{"formula": "single antimony adatom supported on monolayer PtSe2 in the 1T phase", "xc": "r2SCAN+rVV10", "remark": "may depend on the cell and k-mesh", "adatom–Se bond length (shortest) at the lowest-barrier diffusion transition state [Å]": 2.57, "adatom height at the transition state of the easiest hop, relative to the clean surface's outermost atom [Å]": 1.75, "atoms-in-molecules (AIM) charge at the saddle point of the minimum-barrier hop [e]": 0.51, "magnitude of the adatom's Hirshfeld spin moment at the transition state of the lowest-barrier hop [μ_B]": 0.00}